DFT results

rVV10 run on NbWSSe3 [P3m1], biaxially strained by -1.6% in the (0001) plane (remark: without LO-TO splitting) finished: highest-frequency Γ mode without LO–TO splitting = 374 cm^-1
PET-MAD-S 1.6 (machine-learned potential) run on β-diniobium nitride (remark: without LO-TO splitting) finished: highest-frequency Γ mode without LO–TO splitting = 534 cm^-1